Simulation summary

Cu₂CdGeS₂Se₂ in Fmm2, #42, ε_biax = -1.2% in the (001) plane by CAM-B3LYP => volume 21.8 Å³ per atom